When orthorhombic Ce4N3F (Cmmm, No. 65) is calculated with r2SCAN meta-GGA, the crystallographic density Dx is 7.81 g/cm3, the energy relative to the most stable decomposition products is 21 meV per atom, the cohesive energy per atom is 5.90 eV per atom and the density of states at the Fermi level is 0.69 per eV per atom. We ran r2SCAN+rVV10 on monoclinic NaTlS3 (Cm, No. 8) and found that its formation enthalpy is -0.5 eV per atom. We ran HSE06 hybrid DFT on Zn2MnPd2O8 (C2/m) and found that its calculated smallest direct band-gap energy Eg,dir is 2.80 eV and its calculated energy gap including spin-orbit interaction is 2.63 eV. When YMoN3 (C2/c) is calculated with HSE06 hybrid DFT, the calculated smallest direct band-gap energy Eg,dir is 3.20 eV. When a tetragonal Zr4AuIn3(111) slab (P4/mmm, No. 123) is calculated with r2SCAN+rVV10, the specific surface energy is 1.7 J m-2. We ran r2SCAN+U on monoclinic CaLaMnSbO6 (Pc, No. 7) and found that its modulus of rigidity (G) is 64 GPa and its Young's modulus E is 168 GPa. When monoclinic Ag2BeGeO4 (Pc, No. 7) is calculated with HSE06 hybrid DFT, the calculated smallest direct band-gap energy Eg,dir is 2.48 eV. When monoclinic MnSbO4 (P21/c, No. 14) is calculated with r2SCAN meta-GGA, the crystallographic density Dx is 6.09 g/cm3, the energy relative to the most stable decomposition products is 20 meV per atom and the cohesive energy per atom is 4.62 eV per atom. We ran r2SCAN+rVV10 on orthorhombic Sc2Si (Pnma, No. 62) and found that its compression modulus is 86 GPa. When Mg2SiSe4 (Pnma) (temperature: 300) is calculated with Boltzmann equation in the hybrid HSE06, the average lattice thermal conductivity at 300 K from the Boltzmann transport equation (HSE06) is 2.65 W m⁻¹ K⁻¹, the κL along the lowest-κ direction at 300 K (HSE06, BTE) is 1.83 W m⁻¹ K⁻¹, the ratio of κL along the most conductive direction to that along the least conductive at 300 K (Boltzmann transport, HSE06) is 2.05, the average phonon linewidth-to-frequency ratio at 300 K from the Boltzmann transport equation with HSE06 is 2.26 % and the coherence (tunnelling) conductivity normalised to total κL at 300 K (HSE06 + BTE) is 9.10 %. We ran Boltzmann equation in r2SCAN on RbScTe2 (R-3m) and found that its ratio of coherence conductivity κc to total lattice thermal conductivity κL at 300 K (BTE with the r2SCAN functional) is 3.50 %, its max-to-min anisotropy ratio of the phonon thermal conductivity at 300 K from r²SCAN BTE calculations is 1.29, its lowest principal lattice thermal conductivity at 300 K from the phonon Boltzmann equation with r2SCAN force constants is 2.22 W m⁻¹ K⁻¹, its mean fractional phonon linewidth at T = 300 K from r²SCAN Boltzmann transport calculations is 2.21 % and its average lattice thermal conductivity at 300 K (r2SCAN) is 2.65 W m⁻¹ K⁻¹. When orthorhombic CaB2C6 (Fmm2, No. 42) is calculated with r2SCAN+rVV10, the net magnetic moment μ is 0.0 Bohr magnetons per atom.